Computed values

## Ni6Co3S8 in Imm2
r2SCAN results
C11: 160 GPa
C12: 50.0 GPa
C13: 69.3 GPa
C22: 152 GPa
C23: 75.1 GPa
C33: 132 GPa

## LuSeI in Pmmn
r2SCAN+rVV10 results
C11: 68.8 GPa
C12: 15.3 GPa
C13: 8.6 GPa
C22: 109 GPa
C23: 12.3 GPa
C33: 16.0 GPa

## lanthanum nickel gallium germanide La<sub>2</sub>Ni<sub>4</sub>GaGe<sub>3</sub> in P-4m2
r2SCAN results
C11: 193 GPa
C12: 60.5 GPa
C13: 102 GPa
C33: 157 GPa
C44: 53.5 GPa
C66: 29.9 GPa

## strontium zinc palladium oxide Sr<sub>2</sub>ZnPdO<sub>5</sub> in Cmc2<sub>1</sub>
r2SCAN results
C11: 232 GPa
C12: 47.9 GPa
C13: 50.1 GPa
C22: 139 GPa
C23: 71.2 GPa
C33: 86.8 GPa

## lanthanum gold tin telluride LaAuSnTe<sub>3</sub> in P2<sub>1</sub>/m
r2SCAN+rVV10 results
C46: -1.1 GPa

## intermetallic Mg<sub>4</sub>Pd<sub>3</sub> in R-3
r2SCAN results
C11: 154 GPa
C12: 67.4 GPa
C13: 52.2 GPa
C33: 162 GPa
C44: 28.3 GPa
C14: -11.6 GPa

## intermetallic Ni<sub>4</sub>RuZn<sub>5</sub> in Pmmm
r2SCAN results
C11: 255 GPa
C12: 159 GPa
C13: 122 GPa
C22: 194 GPa
C23: 164 GPa
C33: 239 GPa

## intermetallic La<sub>4</sub>Ni<sub>3</sub>Ru in Pmm2
r2SCAN results
C11: 87.7 GPa
C12: 55.3 GPa
C13: 40.2 GPa
C22: 71.3 GPa
C23: 59.7 GPa
C33: 58.3 GPa

## Cu<sub>6</sub>OF<sub>11</sub> in P1
r2SCAN results
C24: 0.8 GPa
C25: -1.9 GPa
C26: -22.2 GPa
C34: -1.1 GPa
C35: -11.6 GPa
C36: -4.4 GPa

## gallium zirconium nitride GaZr<sub>3</sub>N<sub>2</sub> in P6<sub>3</sub>/mmc
r2SCAN results
C11: 336 GPa
C12: 98.8 GPa
C13: 117 GPa
C33: 292 GPa
C44: 121 GPa

## barium gallium germanide Ba<sub>2</sub>Ga<sub>3</sub>Ge in Pmm2
r2SCAN results
C44: 31.8 GPa
C55: 42.3 GPa
C66: 32.1 GPa

## BaTi8O16 in P-1
r2SCAN+U results
C11: 288 GPa
C12: 82.0 GPa
C13: 79.8 GPa
C22: 192 GPa
C23: 114 GPa
C33: 212 GPa

## La<sub>3</sub>CuSiSe<sub>7</sub> in P6<sub>3</sub>
r2SCAN+rVV10 results
C11: 103 GPa
C12: 34.8 GPa
C13: 41.3 GPa
C33: 94.0 GPa
C44: 31.2 GPa

## intermetallic LaYNiCu in Amm2
r2SCAN results
C11: 92.6 GPa
C12: 48.1 GPa
C13: 54.6 GPa
C22: 82.9 GPa
C23: 48.6 GPa
C33: 70.3 GPa

## Se<sub>2</sub>S in P1
r2SCAN+rVV10 results
C11: 49.6 GPa
C12: 7.0 GPa
C13: 8.8 GPa
C22: 46.7 GPa
C23: 3.5 GPa
C33: 18.1 GPa

## Ni5Pd in Pmmn
r2SCAN results
C44: 64.2 GPa
C55: 128 GPa
C66: 122 GPa